{"compound": "HfTeO5", "space_group": "C2/c", "system": "start: r²SCAN", "method": "GW (G₀W₀@r2SCAN)", "calculated band gap Eg [eV]": 4.73}
{"compound": "YPt2Si", "space_group": "Pnma", "method": "DFT-r2SCAN", "√⟨v_F²⟩ [10⁵ m/s]": 3.72, "plasma frequency for light polarized along a [eV]": 2.29, "plasma energy along the b direction [eV]": 3.07, "plasma frequency ωp along c [eV]": 2.99}
{"compound": "HfZr5N4", "space_group": "C2/m", "method": "anisotropic Eliashberg theory in r2SCAN", "r2SCAN superconducting critical temperature from the anisotropic Eliashberg equations [K]": 3.6}
{"compound": "NiAs-type CuSn", "method": "Ziman's formula (on r2SCAN's electron-phonon coupling, with PBEsol's spin-orbit correction)", "temperature coefficient of the phonon-limited resistivity at 300 K [% per K]": 0.348}
{"compound": "MgCd2S3", "space_group": "Cmc21", "method": "G0W0 with the Wannier-Mott model (from r2SCAN)", "remark": "with the binding by the Wannier-Mott model", "calculated G0W0+BSE optical gap [eV]": 3.35, "energy of the lowest-lying direct excitonic state at the G₀W₀+BSE level [eV]": 3.35}
{"compound": "P2TeSe2", "space_group": "C2/m", "system": "(100) surface", "method": "r2SCAN+rVV10", "surface energy per unit area [J/m^2]": 0.21}
{"compound": "Y3ScO6", "space_group": "Ia-3", "method": "DFT-HSE06", "cell volume per atom [Å^3/atom]": 14.1}
{"compound": "ZrAuIn", "space_group": "F-43m", "method": "r2SCAN+rVV10", "calculated density [g/cc]": 10.01, "E_compound − E_competing phases [meV atom⁻¹]": -53, "crystal binding energy relative to isolated atoms [eV/atom]": 4.75}
{"compound": "2H-SnS2", "space_group": "P-3m1", "method": "a thermal average over PBEsol's bands (fitted to HSE06's)", "electron conductivity effective mass (HSE06) [mₑ]": 0.460}
{"compound": "LaZnPO", "space_group": "P4/nmm", "method": "perturbation theory (r2SCAN)", "ε_inf specified in the AMSET settings": 8.2}
{"compound": "SrSbO2Cl", "space_group": "Cmcm", "method": "strained cells' stresses (r2SCAN+rVV10)", "longitudinal modulus M passed to AMSET [GPa]": 101}
{"compound": "SrPd2Sn2", "space_group": "P21/m", "system": "(010) surface", "method": "DFT-r2SCAN", "surface energy per unit area [J/m^2]": 0.86}